{"compound": "LiC2HO2", "space_group": "P-1", "system": "-1.5% uniaxial strain along [100]", "method": "optB86b-vdW", "computed band gap [eV]": 3.12}
{"compound": "Ca4NPTe", "space_group": "Cmcm", "method": "DD-r²SCANH+SOC", "computed band gap [eV]": 1.82}
{"compound": "Si2GeSn", "space_group": "P3m1", "system": "-3% biaxial strain in the (10-10) plane, other dimensions held", "method": "HISS+SOC", "computed band gap [eV]": 0.00}
{"compound": "Cu3BiSe4", "space_group": "C2/m", "method": "HISS", "computed band gap [eV]": 0.00}